{"formula": "conversion of HOCl and SiH2(SiH3)2 to HCl and SiH(OH)(SiH3)2 in an aqueous medium", "case": "undissociated solutes at 1 mol L⁻¹ in pure water, no explicit solvent molecules", "xc": "r2SCAN-D4/SMD//B3LYP-D4", "remark": "checked against only a few measurements", "Gibbs energy of reaction at 25 °C [kJ/mol]": -313.4}